Simulation summary

BaZnIn3 (I-4m2)
functional: r2SCAN
E<sub>f</sub>: -0.44 eV per atom

SbGa<sub>2</sub>Al<sub>2</sub>N<sub>5</sub> (#160)
functional: r2SCAN
E<sub>f</sub>: -0.63 eV per atom

Rb2HgTe (Fm-3m)
functional: rMS-RPBEl
E<sub>f</sub>: -0.78 eV per atom

Cu<sub>5</sub>Ge (#65)
functional: PBEsol
E<sub>f</sub>: -0.02 eV per atom

LaCoPoO<sub>6</sub> (#149)
functional: HSE06
E<sub>f</sub>: -1.67 eV per atom

CoAl2 (Fm-3m)
functional: PBEsol
E<sub>f</sub>: -0.28 eV per atom

TiV<sub>2</sub> (#139)
functional: HSE06
E<sub>f</sub>: 0.03 eV per atom

SrBaO<sub>4</sub> (#12)
functional: PBEsol
E<sub>f</sub>: -1.97 eV per atom

SrIrIn<sub>2</sub> (#63)
functional: r2SCAN
E<sub>f</sub>: -0.52 eV per atom

Rb<sub>2</sub>NaInCl<sub>4</sub> (#10)
functional: r2SCAN
E<sub>f</sub>: -1.83 eV per atom

Li<sub>2</sub>HgSiSe<sub>3</sub>Te (#8)
functional: PBEsol
E<sub>f</sub>: -0.64 eV per atom

NbMo4 (R-3m)
functional: HSE06
E<sub>f</sub>: -0.08 eV per atom